r2SCAN meta-GGA gives SnCo (P63/mmc) a sizes of spin moments (with spin-orbit coupling, Co) of 1.35 μB.
r2SCAN meta-GGA predicts that Ba2LaIrO6 (P42/m) has a sizes of spin moments (with spin-orbit coupling, Ir) of 0.72 μB and a sizes of spin moments (with spin-orbit coupling, O) of 0.08 μB.
r2SCAN meta-GGA gives Pd2UGe2 (I4/mmm) a sizes of spin moments (with spin-orbit coupling, U) of 2.38 μB.
r2SCAN+U gives VCd2Tl3F9 (P-3m1) a sizes of spin moments (with spin-orbit coupling, V) of 2.27 μB and a net spin moment (with spin-orbit coupling) of 3.00 μB per formula unit.
r2SCAN meta-GGA gives PtCoFe (Imm2) a sizes of spin moments (with spin-orbit coupling, Fe) of 3.17 μB, a sizes of spin moments (with spin-orbit coupling, Co) of 2.03 μB, a sizes of spin moments (with spin-orbit coupling, Pt) of 0.39 μB and a net spin moment (with spin-orbit coupling) of 5.40 μB per formula unit.
r2SCAN meta-GGA gives HgMgSc2 (Fm-3m) a sizes of spin moments (with spin-orbit coupling, Sc) of 0.20 μB.
r2SCAN+rVV10 predicts that UY2Tl2Te6 (C2/m) has a sizes of spin moments (with spin-orbit coupling, U) of 2.04 μB.
r2SCAN+rVV10 gives NpBaCs2Se4 (P2/m) a sizes of spin moments (with spin-orbit coupling, Np) of 2.92 μB and a net spin moment (with spin-orbit coupling) of 2.88 μB per formula unit.
r2SCAN+U gives PuCe2O4Se (P4/mmm) a sizes of spin moments (with spin-orbit coupling, Ce) of 0.84 μB and a sizes of spin moments (with spin-orbit coupling, Pu) of 3.63 μB.
r2SCAN meta-GGA gives IrRu3O8 (Immm) a sizes of spin moments (with spin-orbit coupling, Ru) of 0.62 μB, a sizes of spin moments (with spin-orbit coupling, Ir) of 0.13 μB and a net spin moment (with spin-orbit coupling) of 0.67 μB per formula unit.
r2SCAN+rVV10 predicts that Sc3IBr7 (Cm) has a sizes of spin moments (with spin-orbit coupling, Sc) of 0.22 μB and a net spin moment (with spin-orbit coupling) of 1.00 μB per formula unit.
r2SCAN meta-GGA gives Co2NiPt8 (C2/m) a sizes of spin moments (with spin-orbit coupling, Co) of 2.24 μB, a sizes of spin moments (with spin-orbit coupling, Ni) of 0.98 μB, a sizes of spin moments (with spin-orbit coupling, Pt) of 0.29 μB and a net spin moment (with spin-orbit coupling) of 7.39 μB per formula unit.
r2SCAN meta-GGA predicts that AlFe8NbTa2 (P3m1) has a sizes of spin moments (with spin-orbit coupling, Nb) of 0.37 μB and a net spin moment (with spin-orbit coupling) of 15.93 μB per formula unit.
r2SCAN meta-GGA predicts that HgRbCsF6 (P3m1) has a sizes of spin moments (with spin-orbit coupling, Hg) of 0.57 μB and a sizes of spin moments (with spin-orbit coupling, F) of 0.23 μB.
r2SCAN+U predicts that TaCrCa2O6 (P21/c) has a sizes of spin moments (with spin-orbit coupling, Cr) of 2.40 μB.
r2SCAN meta-GGA gives CuBiLaBaO5 (P4mm) a sizes of spin moments (with spin-orbit coupling, Cu) of 0.48 μB.